First-principles data

Crystal; Case; Functional; Remark; Result
T-phase (P42/nmc) Hf₀.₅Zr₀.₅O₂ (100) film with 8 layers of metal ions and vacuum on both sides; indices based on a 3.6 × 3.6 × 5.2 Å unit cell, layered Hf/Zr ordering, 1 adsorbed H₂O per face, 37 Å² surface cell; r2SCAN on r2SCAN+rVV10 geometries; "not checked against measurements; it may have no barrier to the lower form; sensitive to the arrangement of H; only metastable"; absolute value of the vacuum-level discontinuity across the film 1.05 eV
T-phase (P42/nmc) ZrO₂ (101) film with 5 layers of metal ions and vacuum on both sides; indexed with a = 3.6 Å, b = 3.6 Å, c = 5.2 Å, coverage of 1 HF per 45 Å² on each surface; r2SCAN on r2SCAN+rVV10 geometries; "not checked against measurements; sensitive to the arrangement of H"; absolute value of the vacuum-level discontinuity across the film 0.01 eV
M-phase (P21/c) HfO₂ (1̄11) film with 5 layers of metal ions and vacuum on both sides; H₂O adsorbed on both faces, 4 per 44 Å² on each; r2SCAN+rVV10; "not checked against measurements; some molecules are loosely bound and turn easily; sensitive to the arrangement of H"; "absolute value of the vacuum-level discontinuity across the film 0.06 eV; ionisation energy minus that of the adsorbate-free film (taken from the bulk valence band edge, mean of both sides) -1.83 eV"
a free-standing (100) film of 6 cation layers cut from brookite (Pbca) TiO2; indexed on a 9.2 × 5.4 × 5.1 Å cell, with 3 HF taken up on each face per 28 Å² cell; HSE06 on r2SCAN+rVV10 geometries; "not checked against measurements; some molecules are loosely bound and turn easily; sensitive to the arrangement of H"; "absolute value of the vacuum-level discontinuity across the film 0.01 eV; ionisation energy minus that of the adsorbate-free film (taken from the bulk valence band edge, mean of both sides) 0.07 eV"